Calculated properties

Formula	Space group	Case	Functional	Remark	Result	experiment
K2LiScBr6	I4/m	-	DFT-r2SCAN	-	atomic volume 29.7 Å³ per atom	-
MgNbZn2	Fm-3m	-	MACE-MPA-0 (machine-learned potential)	-	incompressibility 74 GPa	-
Mg3Ca	Pm-3m	-	DFT-r2SCAN	-	DOS within ~0.2 eV of EF 0.572 states/eV per atom; Fermi velocity averaged over the Fermi surface 7.897 10⁵ m/s; Drude plasma energy ħω_p averaged over directions 6.417 eV; orientationally averaged ρλ figure of merit 10.48 10⁻¹⁶ Ω m²	-
NaCuHgSnSSe3	P1	-	DFT-HSE06	-	calculated band-gap energy 0.88 eV	-
Ag2CuAsS4	I-42m	-	HISS	-	conduction-band effective mass 0.24 m0	-
Cd5ZnSSe5	R3	(0001) plane strained biaxially by +1%, remaining dimensions unchanged	PET-OMAD-S (machine-learned potential)	-	strain-induced change in total energy 1.959 meV/atom; half-trace of the in-plane stress tensor (compression negative) 1.167 GPa	-
WRuNi2	I-4m2	-	SG4	-	atomic volume 12.5 Å³ per atom	-
ScAgCuIn	F-43m	-	DFT-r2SCAN	-	calculated band-gap energy 0.00 eV	-
bismuth selenoiodide	C2/m	cell parameters taken from BiSI	HSE06+D3(BJ)	-	calculated band-gap energy 1.50 eV	unstrained BiSeI (Pnma): optical gap 1.28 eV (optical absorption)
Sc2O2IBr	C2/m	-	HSE06+D3(BJ)	doubtful: the cell and its end members may not have kept one structure	ΔE_mix vs. C2/m ScOI and C2/m ScOBr 16.01 meV/atom	-
Co4As2P2SeS3	P1	-	DFT-PBEsol	-	calculated band-gap energy 0.89 eV	-
Ti2N2O	I4/mmm	-	DFT-PBEsol	-	C33 253.5 GPa; C44 27.98 GPa; Poisson's ratio (Voigt–Reuss–Hill average) 0.389	-
Hf2ZrGeO8	I-4	-	SG4	-	atomic volume 10.7 Å³ per atom	-
HgZn3Se4	P-43m	on the lattice of HgZn3S4	GLLB-SC	-	calculated minimum direct band gap 1.970 eV	-
In3GaAl2P6	Pmm2	-	DFT-PBEsol	-	polycrystalline longitudinal sound velocity 5.663 km/s; polycrystalline shear wave velocity 3.123 km/s; ΘD (elastic) 365.9 K	-
Ga2AlAsSb2	P3m1	[0001] axis strained uniaxially by +1.5%	DFT-PBEsol	without LO-TO splitting	highest-frequency Γ mode without LO–TO splitting 320 cm⁻¹	-